Compound; Functional; d_Al–Cl of the adsorbed species [Å]
Al(N(CH₃)₂)3Cl* on RuAl(110) with mixed Al/Ru termination; rev-vdW-DF2; 2.19